First-principles data

| compound | symmetry | system | method | remark | result |
|---|---|---|---|---|---|
| V_N defect in the interface region of Al2O3 on Al0.25Ga0.75N(0001) | - | Ga-face Al0.25Ga0.75N(0001)/Al2O3, interface no. 1, 1.5 Å on the Al0.25Ga0.75N side | TASK | one site in one model; the defect moves or rebonds away from this site; includes a wider rearrangement of the stack; an unsure charge correction; the same calculation in HSE06 missed its lab check | (+3/+1) charge transition level above the VBM of Al0.25Ga0.75N 1.93 eV |
| gas-phase ion-pair formation e⁻ + Zr(NCO)(NMe2)3 → Zr(NCO)(NMe2)2⁻ + NMe2⁺ (rearranged) + e⁻ | - | - | ωB97M-V//ωB97X-D3(BJ) | not checked against measurements | thermochemical threshold E_th(0 K) 9.14 eV |
| amorphous In-Zn-O with In:Zn = 1:5 | - | In atom (bonded to 5 O; 3.65 Å from the defect) at an O vacancy holding two H (charge +2; as one H on metal and a hydroxyl; the missing O was bonded to 2 In and 2 Zn; nearest metals Zn at 1.8 Å, In at 2.4 Å, In at 2.4 Å, Zn at 2.8 Å and Zn at 3.6 Å) | HSE06 on r2SCAN geometries | such values missed their lab check, which had only other elements; a learned potential made the glass | quadrupole coupling constant C_Q of ¹¹⁵In 341 MHz |
| 4H-SiC | No. 186 | H_i-O_C, 4H polytype, charge -1, on the C site with 4 Si at 1.89 Å, atom: Si with 1 H at 1.63 Å, 1 O at 1.70 Å and 3 C at 1.86 to 1.94 Å, 1.6 Å from the defect | r²SCAN | - | ground-state Bader charge of Si 2.84 e; defect-induced change in the Bader charge on silicon 0.11 e |
| W(110)-(2×1) with 0.5 ML of O in threefold hollow sites | - | surface W atom (bonded to 2 O and 10 W, and to N of the adsorbate; 1.1 Å below the adsorbate-free surface's top heavy atom) beside the adsorbed product of the step SiMe3(NMe2) → SiMe3* + NMe2*, at a coverage of 0.88/nm² | PBEsol ΔSCF on r2SCAN+rVV10 geometries | its lab check passed, but had no case like this; the product may have lower forms | W 4f7/2 core-level binding energy relative to E_F (calibrated against one experimental peak) 31.77 eV; W 4f7/2 binding energy shift relative to the substrate peak 0.38 eV |
| initially bare Si0.5Ge0.5(100), with buckled dimers (p(2×2)), after adsorbing 9.8 H per nm² | - | 1.23 nm² cell | RPBE//r2SCAN+rVV10 | a rebuilt layer, which a real surface needn't reach; one random arrangement of the alloy; r2SCAN+rVV10 missed its lab check on level shifts | vacuum level shift relative to the unmodified surface, referenced to the electrostatic potential deep in the slab -0.18 eV |
| uncovered (111) face of copper | - | surface Cu atom (bonded to 9 Cu, and to O of the adsorbate; 0.2 Å above the adsorbate-free surface's top heavy atom) beside intact adsorbed AlMe2(OiPr), at a coverage of 0.67/nm² | r2SCAN on r2SCAN+rVV10 geometries | - | Bader charge on Cu in the ground state 0.20 e; QTAIM charge of Cu in the presence of the core hole, including the hole's charge 0.70 e |
| wurtzite GaN | P63mc | In on Ga's site next to interstitial N, net spin 2 μB at charge +1 and 1 μB at charge 0, in a metastable form at charge 0 | HSE06 + one-dimensional multiphonon theory | the pair isn't bound at some charges; such values missed their lab check badly, and real capture can be far faster | σ_p (direct multiphonon, 300 K, q = 0) 7.5e-20 cm²; σ_p (direct multiphonon, 150 K, q = 0) 3.3e-20 cm²; σ_p (direct multiphonon, 450 K, q = 0) 1.8e-19 cm²; hole capture coefficient C_p at 300 K by direct multiphonon capture, initial charge state 0 7.5e-13 cm³/s; activation energy of the hole capture cross section near 300 K for charge state 0 0.05 eV |